{"formula": "Tl3VO4", "sg": "Imm2", "xc": "r²SCAN+rVV10", "volumetric mass density [g cm⁻³]": 8.01, "atomization energy per atom [eV/atom]": 4.61}